Calculated properties

Compound  Method  Remark  Shortest Ti-Si distance (adsorbate Ti, surface Si) [Å]  Nearest-neighbour distance from adsorbate Ti to surface Ti [Å]  Shortest C-Si distance (adsorbate C, surface Si) [Å]  Shortest Cl-Si distance (adsorbate Cl, surface Si) [Å]  d_Ti–C of the adsorbed species [Å]  Longest C-H bond length in the adsorbate [Å]
Ti(CH3)Cl3 adsorbed on Si-terminated C54-TiSi2(111)  rev-vdW-DF2  some starts fell apart, so it may be short-lived  2.71  2.75  1.96  2.33  2.61  1.11